Within optB88-vdW, tetragonal BaAgIn6 (P4/mmm, No. 123) (remark: doubtful) is found to have an electronic density of states near the Fermi level (within about 0.2 eV) of 0.294 states/eV per atom.
Hf2Ti2CN (Pm) was studied in hybrid DFT (HSE06), where its electronic density of states near the Fermi level (within about 0.2 eV) equals 0.380 states/eV per atom.
Within DFT (r2SCAN), orthorhombic Ag2In (Cmcm, No. 63) ((001)-plane biaxial strain: -1.5%) is found to have an electronic density of states near the Fermi level (within about 0.2 eV) of 0.276 states/eV per atom, an energy difference ΔE with respect to the unstrained lattice of 2.939 meV/atom and a mean in-plane normal stress in the tension-positive convention of -1.730 GPa.
Within DFT (LDA), RhPt5 (C2/m) is found to have an electronic density of states near the Fermi level (within about 0.2 eV) of 1.866 states/eV per atom.
Within DFT (r2SCAN), tetragonal Ta2Si (I4/mcm, No. 140) ((001)-plane biaxial strain: +1.5%) is found to have an electronic density of states near the Fermi level (within about 0.2 eV) of 0.493 states/eV per atom, an energy difference ΔE with respect to the unstrained lattice of 9.286 meV/atom and a mean in-plane normal stress in the tension-positive convention of 6.212 GPa.
rhombohedral Mo2SnN (R3m, No. 160) was studied in OFR2, where its electronic density of states near the Fermi level (within about 0.2 eV) equals 0.682 states/eV per atom and its mean Fermi velocity ⟨vF⟩ equals 3.305 10⁵ m/s.
Ca2CuZn (R3m) was studied in r²SCAN+D3(BJ), where its electronic density of states near the Fermi level (within about 0.2 eV) equals 0.632 states/eV per atom, its mean Fermi velocity ⟨vF⟩ equals 5.476 10⁵ m/s, its modulus of rigidity (Hill average) equals 10.79 GPa, its Hill-averaged Young's modulus equals 28.97 GPa, its C11 equals 59.63 GPa and its C12 equals 34.88 GPa.
SrCdO2 (P4/mmm) was studied in MS-PBEl, where its electronic density of states near the Fermi level (within about 0.2 eV) equals 0.092 states/eV per atom.